Computed values

Na₆Al₂AsP₃ (No. 8) was studied in PBEsol, where its mean electronic relative permittivity equals 6.913 and its long-wavelength refractive index (mean over directions) equals 2.629. Within PBEsol, KIrS₂ (No. 156) is found to have a formation energy of -0.67 eV/atom. Ba₂MgS₃ (No. 164) was studied in vdW-DF-C09, where its formation energy equals -2.16 eV/atom. Within PET-OMat-S+D3(BJ) (machine-learned potential), RbKSb₂S₄ (No. 5) ((001) in-plane biaxial strain of +0.8%) is found to have an energy relative to the unstrained cell of 0.436 meV/atom and a mean in-plane stress, positive in tension of 0.287 GPa. Within HSEsol+SOC, MgZn₄S₄Te (No. 160) is found to have a theoretical smallest direct gap of 0.818 eV. Within PBEsol, Sn₄RuP₄ (No. 1) is found to have a theoretical band gap of 0.47 eV. Within r2SCAN, Ga₂TaBiO₈ (No. 65) is found to have a theoretical smallest direct gap of 0.737 eV. Within PBEsol+D3(BJ), BeZnCd₂S₄ (No. 111) is found to have a static dielectric constant of 9.1. Within MACE-MPA-0 (machine-learned potential), BaPd (P63/mmc) is found to have a volume of 32.6 Å³/atom. Ti₃C₂Ga (No. 194) was studied in PBEsol, where its formation energy equals -0.90 eV/atom. In₆N₅P (No. 157) was studied in HSE06, where its mean electron effective mass equals 0.06 m_e. Mg2Y6Ga3Si (I4mm) (-2.4% biaxial strain in the (001) plane) was studied in PBEsol, where its density of states within about 0.4 eV of the Fermi level equals 0.674 states/eV per atom, its energy relative to the unstrained cell equals 4.736 meV/atom and its mean in-plane stress, positive in tension equals -1.191 GPa. Within PBEsol, Ag₂ZnSiS₂Se₂ (No. 42) is found to have a lowest optical phonon at the zone centre (negative if imaginary) of 40.75 cm⁻¹. MgLa2InN (P4/mmm) was studied in r2SCAN, where its density equals 5.954 g/cm³, its mean distance to the nearest neighbour equals 2.619 Å, its lattice constant a equals 5.167 Å, its lattice constant c equals 4.502 Å and its mean distance from the Mg site to its 2 nearest neighbours equals 2.251 Å. Within DD-RSH-CAM, titanium nitride bromide (No. 166) (-1% strain applied along the [112̄0] axis) is found to have a theoretical band gap of 1.78 eV. Within r2SCAN, L12 AuNi₃ is found to have a volume of 12.3 Å³/atom. Within SevenNet-0 (machine-learned potential), Hf₃Si₄C₇ (No. 160) is found to have a volume of 12.6 Å³/atom. chalcopyrite BeGeAs₂ was studied in r2SCAN0, where its volume equals 19.4 Å³/atom. Within BEEF-vdW, Pt₂SSe₃ (No. 164) (remark: doubtful: it relaxed to a cell whose proportions differ from the given one's by over 8%; without LO-TO splitting) is found to have a highest zone-center phonon frequency of 301 cm-1. Within HSE06, Ru₂Al₃ (No. 139) (-1% strain applied along the [100] axis) is found to have a lowest optical phonon at the zone centre (negative if imaginary) of 150.0 cm⁻¹. Ga₅P₄As (No. 160) was studied in SevenNet-0 (machine-learned potential) (remark: without LO-TO splitting), where its highest zone-center phonon frequency equals 336 cm-1. Within SOGGA, W₂SeSTe₂ (No. 1) (remark: doubtful: it includes the strain energy of another functional's geometry) is found to have a formation energy of -0.40 eV/atom. Within GW (G₀W₀@PBEsol), Ga2TeS (P-3m1) is found to have a theoretical band gap of 1.52 eV. BaCuSn (No. 44) was studied in HSE06, where its density of states within about 0.2 eV of the Fermi level equals 0.212 states/eV per atom.